{"compound": "SnPbSTe", "space_group": "R3m", "method": "GGA-PBEsol", "calculated direct gap E_g,dir [eV]": 1.001}
{"compound": "Pb2SnTiO6", "space_group": "P4mm", "method": "RPBE", "calculated direct gap E_g,dir [eV]": 2.374}
{"compound": "Lu2Ti2O7", "space_group": "Fd-3m", "system": "on the lattice of Lu2Hf2O7", "method": "HSE06", "calculated direct gap E_g,dir [eV]": 4.132}
{"compound": "InAl2P3", "space_group": "P3m1", "method": "GW (G0W0@PBE)", "calculated direct gap E_g,dir [eV]": 2.427}